Computed values

InZnAs2 (P2/m), on the lattice of InAuAs2 by r2SCAN+SOC => average DOS within approximately ±0.2 eV of the Fermi level 0.429 states/eV per atom, mean Fermi speed 7.220 10⁵ m/s
Cu3Ni (R-3m) by EAM (force field) => volume per atom 12.4 Å3/atom
MnBeZn2O4 (I-42m), on the lattice of MgBeZn2O4 by PBE0 (remark: without LO-TO splitting) => maximum zone-center phonon frequency (no LO-TO splitting) 689 cm-1
L10 IrTi by MS-B86bl (remark: doubtful: it includes the strain energy of another functional's geometry) => ΔE relative to Cmmm 17.42 meV per atom
MgLu3O (Pm-3m), +2% biaxial strain in the (111) plane by r2SCAN (remark: without LO-TO splitting) => maximum zone-center phonon frequency (no LO-TO splitting) 341 cm-1
GaIn2La3 (P-3m1), +1.5% uniaxial strain parallel to [11-20] by PBEsol => lowest optical-branch frequency at the BZ center (negative for an imaginary mode) 58.85 cm-1
Re4S4SeTe3 (R3m), under biaxial strain of +1% in the (0001) plane by rMS-RPBEl => energy difference ΔE with respect to the unstrained lattice 2.080 meV per atom, ⟨σ∥⟩ (tension positive) 1.611 GPa
YTlPbI6 (P312) by r2SCAN+SOC => volume per atom 46.6 Å3/atom